DFT results

| Formula | Space group | Case | Functional | Remark | Result |
|---|---|---|---|---|---|
| orthorhombic VCr₅ | Cmmm, #65 | (010) facet, 12.0 Å thin film | PBEsol+DMFT | - | maximum long-time d-shell magnetic moment in the paramagnetic phase 0.450 μ_B; largest equal-time local magnetic moment of any d shell 2.195 μ_B; mass enhancement m*/m 1.357 |
| trigonal PtCu₂Al₂ | P3m1, #156 | neutral Cu(Al) defect (9-fold site), 30-atom supercell, referenced to the pure elements | r2SCAN+SOC | doubtful: it includes the strain energy of another functional's geometry | E_f 1.27 eV |
| monoclinic Y₃Au₄Ga₂ | C2/m, #12 | (110) facet, 8.2 Å thin film | optB88-vdW | - | density of electronic states g(E) within roughly 0.2 eV on either side of the Fermi level 0.676 states/eV per atom |
| BaAgCuSb2 | P4/nmm | (100) surface, 7.1 Å film | HISS | - | density of electronic states g(E) within roughly 0.2 eV on either side of the Fermi level 0.362 states/eV per atom |
| H2MgHgO2F2 | Pm | - | SevenNet-0+D3(BJ) (machine-learned potential) | - | V/N 10.7 Å^3/atom |
| rhombohedral GdTlSe₂ | R-3m, #166 | (11-20) facet, 6.2 Å thin film | r2SCAN | - | theoretical band gap E_g 0.77 eV |
| tetragonal Zr₃Co₂Au | P4/mmm, #123 | - | PBEsol | - | lattice constant a 3.112 Å; length of lattice vector c 10.32 Å |
| trigonal LaScPd₂Ga₂ | P-3m1, #164 | (10-10) facet, 11.5 Å thin film | HSE03+SOC | doubtful | density of electronic states g(E) within roughly 0.2 eV on either side of the Fermi level 0.638 states/eV per atom |